DFT results

| Crystal | Symmetry | Functional | Remark | Highest-frequency Γ mode without LO–TO splitting [cm-1] |
|---|---|---|---|---|
| cubic Ag$_3$Zn | Pm-3m | AM05 | without LO-TO splitting | 198 |